DFT results

With r2SCAN+rVV10, we obtain for the (100) surface of ZrNi2Si2 (space group P4/nmm) (7.6 Å film) a near-Fermi-level density of states (DOS, window half-width ≈ 0.2 eV) of 0.543 states/eV per atom.
With r2SCAN, we obtain for YOs2Si2 (space group #139) a near-Fermi-level density of states (DOS, window half-width ≈ 0.2 eV) of 0.551 states/eV per atom.
Calculations on the (010) surface of SrZnSn2 (space group P21/m) (6.8 Å film) with HSE06 yield a near-Fermi-level density of states (DOS, window half-width ≈ 0.2 eV) of 0.479 states/eV per atom.
Calculations on the (0001) facet of Ag8Cu (space group #162) (13.9 Å film) with HSE03 yield a near-Fermi-level density of states (DOS, window half-width ≈ 0.2 eV) of 0.288 states/eV per atom.
With PBEsol, we obtain for the (11-20) facet of Nb4GeC2Sb (space group #187) (4.9 Å film) a near-Fermi-level density of states (DOS, window half-width ≈ 0.2 eV) of 0.556 states/eV per atom.
With BEEF-vdW, we obtain for HfTi2N2 (space group #71) a near-Fermi-level density of states (DOS, window half-width ≈ 0.2 eV) of 0.407 states/eV per atom.
With r2SCAN+D3(BJ), we obtain for SrIrZn2 (space group #194) a near-Fermi-level density of states (DOS, window half-width ≈ 0.2 eV) of 0.530 states/eV per atom.
With PBEsol, we obtain for Sr2Pt2Al3 (space group #12) a near-Fermi-level density of states (DOS, window half-width ≈ 0.2 eV) of 0.410 states/eV per atom.
With PBEsol, we obtain for the (100) facet of MoNi5 (space group #65) (7.1 Å film) a near-Fermi-level density of states (DOS, window half-width ≈ 0.2 eV) of 1.142 states/eV per atom.
With vdW-DF-cx, we obtain for the (101) facet of Z phase (NbCrN) (11.1 Å film) a near-Fermi-level density of states (DOS, window half-width ≈ 0.2 eV) of 0.557 states/eV per atom.
Calculations on BaGa2Al4 (space group #65) with HSE06 (remark: doubtful) yield a near-Fermi-level density of states (DOS, window half-width ≈ 0.2 eV) of 0.263 states/eV per atom.
Calculations on the (001) facet of TiIrGe (space group #62) (11.0 Å film) with mBEEF yield a near-Fermi-level density of states (DOS, window half-width ≈ 0.2 eV) of 0.649 states/eV per atom.
Calculations on the (11-20) facet of BaCuSi (space group #187) (6.2 Å film) with r2SCAN+SOC yield a near-Fermi-level density of states (DOS, window half-width ≈ 0.2 eV) of 0.654 states/eV per atom.
Calculations on a two-dimensional structure of YCuMnTe3 (space group #63) (2 layers) with LDA yield a near-Fermi-level density of states (DOS, window half-width ≈ 0.2 eV) of 0.178 states/eV per atom, a spin polarization around the Fermi energy of 25.15 % and a maximum site-projected spin moment of 4.465 μB.
With PBEsol, we obtain for the (100) facet of MgPt2In (space group #139) (4.2 Å film) (remark: doubtful) a near-Fermi-level density of states (DOS, window half-width ≈ 0.2 eV) of 0.433 states/eV per atom.
With HSE06, we obtain for a (110) slab of MoIr (about 10 Å thick ({100} on the underlying cubic axes), with Cu for the outermost Ir) a near-Fermi-level density of states (DOS, window half-width ≈ 0.2 eV) of 0.608 states/eV per atom.
With r2SCAN, we obtain for the (10-10) facet of Au6GeBi2 (space group #164) (10.1 Å film) a near-Fermi-level density of states (DOS, window half-width ≈ 0.2 eV) of 0.333 states/eV per atom.
Calculations on the (001) surface of Cr3C (space group Pnma) (8.9 Å film) with PBEsol yield a near-Fermi-level density of states (DOS, window half-width ≈ 0.2 eV) of 0.844 states/eV per atom.
Calculations on the (100) facet of TaMo10 (space group #12) (5.6 Å film) with vdW-DF-C09 yield a near-Fermi-level density of states (DOS, window half-width ≈ 0.2 eV) of 1.062 states/eV per atom.
With PBEsol+U, we obtain for half-Heusler GdPdBi a near-Fermi-level density of states (DOS, window half-width ≈ 0.2 eV) of 0.057 states/eV per atom, a spin polarization around the Fermi energy of 43.15 % and a maximum site-projected spin moment of 6.905 μB.
Calculations on the (0001) facet of iridium (space group #194) (11.1 Å film) with HISS yield a near-Fermi-level density of states (DOS, window half-width ≈ 0.2 eV) of 0.805 states/eV per atom.
Calculations on a (110) slab of TiRuRhZn (about 9 Å thick) with HSE06 yield a near-Fermi-level density of states (DOS, window half-width ≈ 0.2 eV) of 0.437 states/eV per atom.
With PBEsol, we obtain for a (110) slab of SrZrPt2 (about 10 Å thick (on the ordered crystal's own axes), with Ca for the outermost Sr) a near-Fermi-level density of states (DOS, window half-width ≈ 0.2 eV) of 0.615 states/eV per atom.
With r2SCAN, we obtain for a (0001) slab of Mg4PdAu2 (about 15 Å thick (on the ordered crystal's own axes), with Al for the outermost Mg) a near-Fermi-level density of states (DOS, window half-width ≈ 0.2 eV) of 0.276 states/eV per atom.